TPSS predicts that LaRuFeSi2 (I-4m2) has an electronic density of states near the Fermi level (within about 0.2 eV) of 0.547 states/eV per atom.
rMS-RPBEl gives Ba4SiGe3 (Cm) an electronic density of states near the Fermi level (within about 0.2 eV) of 0.290 states/eV per atom.
LAK predicts that orthorhombic BiSc4Se3 (No. 47) (uniaxial [010] strain of +1.2%) has an electronic density of states near the Fermi level (within about 0.2 eV) of 0.562 states/eV per atom.
TPSS gives tetragonal Co4Sc3Ta (No. 123) (biaxially strained by +2% in the (001) plane, cell otherwise fixed) an electronic density of states near the Fermi level (within about 0.2 eV) of 0.968 states/eV per atom.
r²SCAN predicts that V2Ni7 (C2/m) has an electronic density of states near the Fermi level (within about 0.2 eV) of 0.911 states/eV per atom.
GGA-PBEsol predicts that monoclinic Au6SnTi (No. 12) (biaxial ε∥ = +1.5%, (001) plane) has an electronic density of states near the Fermi level (within about 0.2 eV) of 0.505 states/eV per atom, a strain energy per atom of 2.980 meV atom⁻¹ and an average in-plane stress (tensile positive) of 1.805 GPa.
OFR2 gives tetragonal GeNiV (No. 139) (constrained to the TiVGe lattice) an electronic density of states near the Fermi level (within about 0.2 eV) of 1.025 states/eV per atom.
r²SCAN gives tetragonal Co4Cu5 (No. 139) an electronic density of states near the Fermi level (within about 0.2 eV) of 0.575 states/eV per atom, a spin polarization P close to the Fermi level of -54.61 % and a maximum local spin moment of 1.973 μ_B.
LDA (VWN) gives tetragonal C4Hf4Nb (No. 87) an electronic density of states near the Fermi level (within about 0.2 eV) of 0.425 states/eV per atom.
GGA-PBEsol predicts that monoclinic C3Lu2Mo2 (No. 12) has an electronic density of states near the Fermi level (within about 0.2 eV) of 0.297 states/eV per atom.
BEEF-vdW predicts that cubic Co4CuTa (No. 216) (biaxially strained by +4.5% in the (001) plane, cell otherwise fixed) has an electronic density of states near the Fermi level (within about 0.2 eV) of 1.363 states/eV per atom, a spin polarization P close to the Fermi level of -57.35 % and a maximum local spin moment of 1.153 μ_B.
r²SCAN gives FeTe (P63/mmc) an electronic density of states near the Fermi level (within about 0.2 eV) of 0.852 states/eV per atom, a ⟨vF⟩ of 3.580 10⁵ m/s, a spin polarization P close to the Fermi level of -42.62 % and a maximum local spin moment of 2.846 μ_B. Experimentally, FeTe (P4/nmm) has an ordered moment of 2 μB (for Fe, approximate value, slight excess Fe, neutron diffraction).
N12-SX predicts that tetragonal Al2Cu (No. 141) has an electronic density of states near the Fermi level (within about 0.2 eV) of 0.265 states/eV per atom.
SCAN gives monoclinic C3Cr2V2 (No. 12) (biaxial ε∥ = +1.5%, (001) plane) an electronic density of states near the Fermi level (within about 0.2 eV) of 0.656 states/eV per atom.
r2SCAN+D3(BJ) gives rhombohedral Hf2S6V (No. 148) an electronic density of states near the Fermi level (within about 0.2 eV) of 0.489 states/eV per atom, a spin polarization P close to the Fermi level of 96.63 % and a maximum local spin moment of 1.231 μ_B.
WC predicts that tetragonal AgAlGe2La (No. 119) has an electronic density of states near the Fermi level (within about 0.2 eV) of 0.367 states/eV per atom.